Task: estimate the PET-OMat-S (machine-learned potential) result for Sc$_4$Co (I4/m, No. 87) (remark: without LO-TO splitting).
Answer: maximum zone-center phonon frequency (no LO-TO splitting) 236 cm⁻¹

Task: estimate the MACE-MPA-0 (machine-learned potential) result for Co$_4$NiCu$_2$ (R3m, No. 160) (remark: without LO-TO splitting).
Answer: maximum zone-center phonon frequency (no LO-TO splitting) 258 cm⁻¹

Task: estimate the GGA-PBEsol result for InBiO$_4$ (Cmmm, No. 65) (remark: without LO-TO splitting).
Answer: maximum zone-center phonon frequency (no LO-TO splitting) 653 cm⁻¹

Q: What does PET-OMAD-S (machine-learned potential) give for Ba3Au (Cmcm) (remark: doubtful: it relaxed to a cell whose proportions differ from the given one's by over 8%; without LO-TO splitting)?
A: The maximum zone-center phonon frequency (no LO-TO splitting) is 85 cm⁻¹.

Task: estimate the MACE-MPA-0 (machine-learned potential) result for LaRuCoB2 (I-4m2) (remark: without LO-TO splitting).
Answer: maximum zone-center phonon frequency (no LO-TO splitting) 571 cm⁻¹

Q: What does SevenNet-l3i5 (machine-learned potential) give for TaWMo$_2$ (Imm2, No. 44) (remark: without LO-TO splitting)?
A: The maximum zone-center phonon frequency (no LO-TO splitting) is 222 cm⁻¹.

Q: What does GGA-PBEsol give for Cu$_2$HgSiSSe$_3$ (Cm, No. 8) (remark: without LO-TO splitting)?
A: The maximum zone-center phonon frequency (no LO-TO splitting) is 454 cm⁻¹.

Q: What does PET-OMat-S (machine-learned potential) give for HfTa$_4$Nb$_5$ (P4/mmm, No. 123) (remark: without LO-TO splitting)?
A: The maximum zone-center phonon frequency (no LO-TO splitting) is 187 cm⁻¹.

Q: What does MACE-MPA-0 (machine-learned potential) give for K$_2$CuIrH$_6$ (P-3m1, No. 164) (remark: without LO-TO splitting)?
A: The maximum zone-center phonon frequency (no LO-TO splitting) is 1886 cm⁻¹.

Task: estimate the GGA-PBEsol result for Mg$_2$ScCu (I4/mmm, No. 139) (remark: without LO-TO splitting).
Answer: maximum zone-center phonon frequency (no LO-TO splitting) 263 cm⁻¹

Q: What does PET-OMat-S (machine-learned potential) give for RhCo$_2$Al$_4$ (R-3m, No. 166) (remark: without LO-TO splitting)?
A: The maximum zone-center phonon frequency (no LO-TO splitting) is 364 cm⁻¹.

Q: What does MACE-MPA-0 (machine-learned potential) give for Mg$_7$Sn (I4/mmm, No. 139) (remark: without LO-TO splitting)?
A: The maximum zone-center phonon frequency (no LO-TO splitting) is 203 cm⁻¹.

Task: estimate the r²SCAN result for Ti$_3$MnPd$_4$ (P4/mmm, No. 123) (remark: without LO-TO splitting).
Answer: maximum zone-center phonon frequency (no LO-TO splitting) 340 cm⁻¹

Q: What does GGA-PBEsol give for Y$_2$BiSbO$_8$ (Cmmm, No. 65) (remark: without LO-TO splitting)?
A: The maximum zone-center phonon frequency (no LO-TO splitting) is 702 cm⁻¹.

Q: What does MACE-MPA-0 (machine-learned potential) give for CrIr$_5$ (Cmmm, No. 65) (remark: without LO-TO splitting)?
A: The maximum zone-center phonon frequency (no LO-TO splitting) is 219 cm⁻¹.

Task: estimate the GGA-PBEsol result for Nb$_4$VIr$_5$ (P4/mmm, No. 123) (remark: without LO-TO splitting).
Answer: maximum zone-center phonon frequency (no LO-TO splitting) 276 cm⁻¹